Computed values

crystal; case; functional; remark; result
Si2H6 adsorbed on Co/Si-terminated CoSi(100) precovered with 1.9 (EtCp) per nm²; 1.56 nm² cell; rev-vdW-DF2; it may split as it lands; "shortest Si-Co distance (adsorbate Si, surface Co) 2.30 Å; shortest H-Co distance (adsorbate H, surface Co) 1.51 Å; longest Si-H bond length in the adsorbate 1.84 Å; Si-Si bond length of the adsorbed species 2.40 Å"
SiH2Cl2 adsorbed on a silicon-terminated CoSi2(111) slab precovered with 5.4 cobalt atoms per nm²; lateral cell area: 1.12 nm²; rev-vdW-DF2; "an adsorbed state may be short-lived; it may split as it lands"; "shortest Si-Co distance (adsorbate Si, surface Co) 2.27 Å; shortest Si-Si bond length at the adsorbate/surface interface 2.64 Å; shortest H-Co distance (adsorbate H, surface Co) 1.53 Å; shortest Cl-Co distance (adsorbate Cl, surface Co) 2.30 Å; longest Cl-Si bond length in the adsorbate 2.22 Å; longest Si-H bond length in the adsorbate 1.88 Å"